First-principles data

Calculations on As substituting for one Si atom at a depth of 3.0 Å in Co/Si-terminated CoSi(100) with rev-vdW-DF2 (remark: this method missed its lab check on pure metals; the clean slab may be magnetic) yield a substitutional impurity formation energy (μ_As set by gaseous AsH3 minus 3/2 H2, μ_Si by bulk solid Si) of 0.48 eV.

Calculations on rock salt Al0.83Sc0.17N with Y on 12.5% of the cation sites (stress-free, one quasi-random Al34Sc8Y6N48 cell) with HSE06 on r2SCAN+rVV10 geometries (remark: this method missed its lab check) yield a calculated band gap (counting any defect levels) of 2.5 eV.